Simulation summary

Compound & Case & Method & Remark & Vacuum level on the side the polarization points toward minus that on the opposite side [eV] \\
\hline
unsupported (0001) nanosheet of 6 cation layers taken from the wurtzite polymorph of ZnO (P6_3mc) & bare surfaces & r2SCAN on r2SCAN+rVV10 geometries & not checked against measurements; the relaxation didn't fully converge; unsure, as the film's gap is nearly or fully closed in r2SCAN+rVV10; it may have no barrier to the lower form; only metastable & -3.90 \\
free-standing (001) slab of polar orthorhombic (Pca21) Hf$_{0.5}$Zr$_{0.5}$O$_{2}$ with 6 cation layers & NH$_{3}$ coverage of 2 per 26 Å² on each side, polar axis along [001], Hf and Zr on alternating planes, faces identified by the as-cut polarization & HSE06 on r2SCAN+rVV10 geometries & not checked against measurements; the film left that phase as it relaxed, and what it became depends on the search; sensitive to the arrangement of H & -0.01 \\
free-standing (011) slab of polar orthorhombic (Pca21) ZrO$_{2}$ with 8 cation layers & top and bottom surfaces each with 3 NH replacing oxygen per 38 Å² cell, polar direction c & r2SCAN+rVV10 & not checked against measurements; sensitive to the arrangement of H & -0.45 \\
a free-standing (0001) film of 10 cation layers cut from wurtzite (P63mc) GaN & 2×2 cell, with 3 × (OH⁻ added on the positive face and H⁺ added on the negative face) per 35 Å² cell & r2SCAN on r2SCAN+rVV10 geometries & not checked against measurements; sensitive to the arrangement of H & 1.25 \\